| Crystal | System | Functional | Remark | d(F–S) [Å] | Height above the topmost non-hydrogen atom of the adsorbate-free surface [Å] |
|---|---|---|---|---|---|
| NiAl(110) (clean surface) | F atom (in F3S; bonded to S; one of 3 alike) of reacted SF6 (split into F3S (on Ni) and 3 × F (on Al)), coverage 1.08 per nm² | r²SCAN+rVV10 | other products may be lower | 1.58 | 2.9 |